Simulation summary

With a mean-field microkinetic model on optB88-vdW//rev-vdW-DF2 (worse than guessing on published processes), we obtain for thermal ALD of platinum films on Pt(111) from PtF6, with CH3OH as the second reactant (doses: 10 Pa for 2 s then 100 Pa for 10 s, with 5 s purges) (remark: this model missed its lab check; depends on steps whose barriers are unknown; etching; that may be false, as this functional puts deposition too far uphill) a net GPC (Pt, 300 °C) of -0.17 atoms/nm².